DFT results

Q: What does r2SCAN+rVV10 give for the reaction Ge-O + HCl → Ge-Cl + H-O of one molecule with one Ge-O bond in amorphous GeO2 (at one 1.74 Å bond picked for a low product, with the attacked Ge bonded to 4 O, and the leaving O to 2 Ge at an angle of 136° to the bond, in the product) (remark: a learned potential made the glass; the attacked bond doesn't fully break)?
A: The leaving-group distance d(Ge–O_lg) at the attacked Ge is 2.05 angstrom, the Ge–Cl distance (attacked atom to the molecule's Cl) is 2.14 angstrom, the separation of the migrating hydrogen from the molecule-derived chlorine is 3.59 angstrom and the distance between the leaving O and the transferred H is 0.99 angstrom.